First-principles data

At the DFT (r2SCAN) level, Dy2O2S in P63/mmc, no. 194 shows a B0 of 133 GPa.
According to DFT (r2SCAN), Ca4YSb3 in P-31m, no. 162 has a B0 of 43 GPa.
At the DFT (r2SCAN) level, LaNiSb in P63/mmc, no. 194 shows a B0 of 88 GPa.
According to DFT (r2SCAN), WO3 in P6, no. 168 has a B0 of 132 GPa. When WO3 (P21/c) is measured, the bulk modulus is 27 GPa.
According to DFT (r2SCAN), Hf3InGaB3 in P321 has a B0 of 148 GPa.
According to DFT (r2SCAN), Se8S in C2, no. 5 has a B0 of 14 GPa.
At the r²SCAN+rVV10 level, TiGeSe3 in Fddd, no. 70 shows a B0 of 39 GPa.
At the r²SCAN+rVV10 level, Ba2FeS4 in P-1 shows a B0 of 42 GPa.
At the DFT (r2SCAN) level, ZrNb2C2 in R-3m, no. 166 shows a B0 of 227 GPa.
At the DFT (r2SCAN) level, Sc2RhIn in Fm-3m, no. 225 shows a B0 of 107 GPa.
According to DFT (r2SCAN), LaHfO3F in Pc has a B0 of 125 GPa.
At the DFT (r2SCAN) level, CsPt2Si2 in Fmmm, no. 69 shows a B0 of 41 GPa.
At the r²SCAN+rVV10 level, NiAs-type CrSb shows a B0 of 80 GPa.
According to r²SCAN+U, MnInF3 in Pm-3m, no. 221 has a B0 of 74 GPa.
At the r²SCAN+rVV10 level, Ca2In2As2Te in P63/mmc, no. 194 shows a B0 of 51 GPa.
At the DFT (r2SCAN) level, V4Os in R-3m shows a B0 of 246 GPa.